We ran r2SCAN+rVV10 on the (001) surface of AgHg2InS4 (space group I-42m) (ending in half a plane of Hg over 2 S) and found that its surface energy per unit area is 0.3 J m⁻².
When Mg substituting for Y (Mg_Y) in Mo₄Y₂O₁₅ (space group P2₁/c) is calculated with r2SCAN with HSE06 band edges, the (−1/0) level relative to the valence band maximum is 1.39 eV and the (−1/0) level's depth below the conduction band minimum is 3.41 eV.
When LaSb5O12 (space group R-3m) is calculated with r2SCAN with HSE06 band edges, the n-type doping limit below the CBM is 0.71 eV.
When S on Br's site in C12H18Br4 (space group Cc) (site 4a at 0.29 0.46 0.64, in equilibrium with the phases into which the crystal would decompose) is calculated with r2SCAN+rVV10 with HSE06 band edges, the formation energy with the Fermi level at midgap is 1.51 eV.
When NpNa₃I₇ (space group Cm) is calculated with r2SCAN+rVV10, the magnetic moment per atom is 0.0 μ_B/atom.
When CuYSb₂(001) surface (space group P4/nmm) (Y termination above Sb) is calculated with r2SCAN meta-GGA, the work function Φ is 2.7 eV.
We ran r2SCAN with HSE06 band edges on Li substituting for Sr (Li_Sr) in strontianite (SrCO₃) (remark: further charges may be stable) and found that its number of unpaired electrons in the 0 charge state is 1 and its number of unpaired electrons in the -1 charge state is 0.00.
We ran r2SCAN+rVV10 with HSE06 band edges on an Al vacancy (V_Al) in ordered In₀.₇₅Al₀.₂₅Sb (space group I4̄2m) and found that its number of unpaired electrons in the 0 charge state is 1, its number of unpaired electrons in the -2 charge state is 1 and its number of unpaired electrons in the -3 charge state is 0.00.
We ran r2SCAN meta-GGA on vacancy-mediated Al diffusion on the Ga sublattice in Ga₂O₃ (β-phase, q = -3) (remark: r2SCAN's barrier changed by -0.31 eV from the smaller supercell to the larger, so it may not be converged in the cell's size; this method missed its lab check) and found that its barrier height for migration in the [0 1 0] direction is 2.20 eV.
When a configurationally random alloy of In₀.₉₃₈Mo₀.₀₆₂P (space group F4̄3m) is calculated with r2SCAN+rVV10, the site-averaged size of the atomic-sphere spin moment on molybdenum is 1.08 μ_B.
When the (100) surface of GaRuSbO6 (space group P42nm) (ending in O (out of 3 O) over 2 O (out of 3 O) and GaRuSb) is calculated with r2SCAN meta-GGA, the directionally averaged tensile surface stress is 0.2 N/m.
We ran HSE06 hybrid DFT on γ-Li₃PS₄(100) surface (Li termination above S, from the bulk band edges) and found that its electron affinity χ is 2.9 eV.